Simulation summary

| Compound | Case | Method | Remark | Magnetic moment [μB/atom] |
|---|---|---|---|---|
| PdNi₃ | (111) thin film, t ≈ 8 Å, outermost Ni atoms replaced with Cu | PBE | doubtful | 0.25 |